{"compound": "AlBN2", "space_group": "P3m1", "method": "WC", "calculated Eg (direct) [eV]": 5.017}